DFT results

H_O in a-InGeO (In:Ge = 5:1), sample size 12 (sites that can act as electron traps), Fermi level at E_C / HSE06 (relaxed in HSE06) (remark: a learned potential made the glass; not checked against measurements) / percentage of sites favoring the +1 charge state energetically 100 %